Simulation summary

Crystal  Space group  Method  Remark  Heat of formation [eV per atom]
MoS₂Se₂W  P-6m2  PBE+D3(BJ)  -  -0.80
Sc3B5N8  Pmm2  vdW-DF-cx  doubtful: it includes the strain energy of another functional's geometry  -1.04